CsK2Cu3As2 (R-3m), at 2 GPa / r²SCAN / lattice constant a: 5.718 Å / lattice constant c: 20.64 Å / density: 4.702 g/cm³ / mean distance to the nearest neighbour: 2.739 Å / shortest distance from Cu to its first shell of neighbours: 2.325 Å / longest distance from Cu to its first shell of neighbours: 2.325 Å
MgSc2Se (R-3m) / GGA-PBEsol / phonon-limited resistivity at 300 K: 35.6 μΩ cm
Cu₂Al₇ (P3̄1m, trigonal) / AM05 (remark: doubtful) / density of states within about 0.2 eV of the Fermi level: 0.330 states/eV per atom
ordered Cd₀.₂Mg₀.₈O (I4̄m2, tetragonal), applied [001]–[100] shear of +6.75% / r²SCAN / calculated smallest direct gap: 2.343 eV
RbTlI₂ (R3m, rhombohedral) / GGA-PBEsol / hole mass (harmonic mean over directions): 1.647 m_e / shear modulus (Hill average): 5.45 GPa / Young's modulus (Hill average): 14.47 GPa / elastic constant C11: 17.92 GPa / elastic constant C12: 10.57 GPa
FeGaGe (F4̄3m, cubic) / r²SCAN / formation energy: 0.26 eV per atom
In₃GaN₂SbAs (Cm, monoclinic) / BEEF-vdW / formation energy: 0.10 eV per atom
MgGa2SiN4 (I-42m), +3% biaxial strain in the (001) plane / GGA-PBEsol / energy relative to the unstrained cell: 12.14 meV/atom / mean in-plane stress, positive in tension: 5.791 GPa
W3Al2Si4 (C2) / GGA-PBEsol / bulk modulus: 213 GPa
Al4AsSb3 (P-4m2) / SCAN / calculated smallest direct gap: 1.137 eV
HfSn₄S₆Se₄ (P3m1, trigonal), (0001)-plane biaxial strain: +0.75% / r²SCAN+D3(BJ) / lowest optical phonon at the zone centre (negative if imaginary): 13.05 cm⁻¹
Ga3AlP4 (P3m1) / LDA / volume: 19.8 Å³ per atom
Ta₅MoCN₅ (P3m1, trigonal) / GGA-PBEsol / bulk modulus: 353 GPa
YMoC₂ (P6₃/mmc, hexagonal) / HSE / bulk modulus: 238 GPa
ScCoSi (P4/nmm, tetragonal) / r²SCAN / density of states within about 0.2 eV of the Fermi level: 0.526 states/eV per atom / shear modulus (Hill average): 82.22 GPa / Young's modulus (Hill average): 203.0 GPa / elastic constant C11: 241.9 GPa / elastic constant C12: 86.01 GPa / elastic constant C13: 78.53 GPa
LaPdAs₂ (R3̄m, rhombohedral) / r²SCAN (remark: doubtful: it relaxed to a cell whose proportions differ from the given one's by over 8%) / lowest optical phonon at the zone centre (negative if imaginary): 100.3 cm⁻¹